LaSbOSe2 (space group P4/nmm) was studied in rev-vdW-DF2, where its volumetric mass density equals 5.99 g cm⁻³ and its decomposition energy ΔE_d (compound minus competing phases) equals -8 meV/atom.
Within r2SCAN+rVV10, InAsTe3 (space group R3m) is found to have a formation energy per atom of -0.18 eV atom⁻¹.
Within r2SCAN+rVV10, SrIn2Bi2 (space group P63/mmc) is found to have a formation energy per atom of -0.47 eV atom⁻¹.
double perovskite Ba2MgWO6 (space group Fm-3m) was studied in r2SCAN+rVV10, where its net magnetization equals 0.00 Bohr magnetons per atom.
The (001) surface of Hf2TiNbO (space group P4/mmm) was studied in r2SCAN meta-GGA, where its surface energy γ equals 1.76 J/m^2.
Sr3Au4Al4 (space group Immm) was studied in r2SCAN meta-GGA, where its computed VBM–CBM gap equals 0.00 eV.
the Tl2Hf(BO3)2 (0001) surface (space group R-3m) was studied in band alignment in G0W0 (on r2SCAN's bands), where its G0W0 ionization potential equals 6.43 eV and its G0W0 electron affinity of the most stable surface equals 0.87 eV.
Within HSE06 hybrid DFT, PbTe2 (space group P-3m1) is found to have a computed VBM–CBM gap of 0.00 eV.
Within r2SCAN, against HSE06's band edges, the Ni(i) defect in Cd2Ge2AsP3 (space group C2) is found to have a donor energy level below the bottom of the conduction band of 1.06 eV and a trap depth of the deepest defect level, relative to the nearest band edge of 0.29 eV.
Within HSE06 with spin-orbit coupling where it matters, over all directions, Mg2ZnO3 (space group Immm) is found to have an effective mass of electrons of 0.33 mₑ.
Within r2SCAN meta-GGA, Ba4ZrNb9O18 (space group I4/mmm) is found to have a formation energy per atom of -2.89 eV atom⁻¹.
BaInAlTe4 (space group P4/nbm) was studied in r2SCAN+rVV10, where its volumetric mass density equals 5.05 g cm⁻³, its decomposition energy ΔE_d (compound minus competing phases) equals 3 meV/atom and its E_coh equals 3.67 eV atom⁻¹.
Within r2SCAN meta-GGA, Ti2VN2 (space group Immm) is found to have a volumetric mass density of 5.43 g cm⁻³, a decomposition energy ΔE_d (compound minus competing phases) of 105 meV/atom, an E_coh of 6.20 eV atom⁻¹ and a D(E_F) of 0.51 per eV per atom.
the La2Ni2Ag (061) surface (space group Cmmm) (non-spin-polarized) was studied in r2SCAN meta-GGA, where its electron work function equals 2.79 eV.
Within BEEF-vdW, on RPBE's structures, the Ni4Ta2O9 (100) surface (space group Pbcn) (slab: large) is found to have a H adsorption energy (BEEF-vdW) of -0.56 eV, an O adsorption energy (BEEF-vdW) of 1.98 eV and a BEEF-vdW adsorption energy difference (H minus O) of -2.54 eV.
Within r2SCAN meta-GGA, BaAu4Sn12 (space group Im-3) is found to have a formation energy per atom of -0.23 eV atom⁻¹.